## Ti2Sn in P6_3/mmc, hexagonal, +1% biaxial strain parallel to (0001), zero out-of-plane strain
DFT-PBEsol results
remark: doubtful
N(E) within ~0.2 eV of E_F: 0.640 states/eV per atom

## C2Si in P3m1, trigonal
HSE06@PBE results
calculated smallest direct gap: 4.224 eV

## W2Se3Te in P3m1, trigonal, at 8 gigapascals
mBJ results
orientationally averaged effective hole mass (harmonic average): 0.747 m_e

## GeSi2 in C2/m, monoclinic, +3% equibiaxial strain in (001)
PET-MAD-S 1.6 (machine-learned potential) results
atomic volume: 21.8 Å³/atom